Compound	System	Method	Total net spin on gold atoms [electrons]	Total net spin on carbon atoms [electrons]	Total net spin on silicon atoms [electrons]
diamond cubic elemental silicon	Au_Si–C_Si, charge state -1, S = 1, approximately C_3v symmetry	HSE06	0.38	0.02	1.60